| crystal | space group | theory | relative energy vs. the Pnnm polymorph [meV/atom] |
|---|---|---|---|
| InS | R-3m, No. 166 | vdW-DF3-opt2 | 21.63 |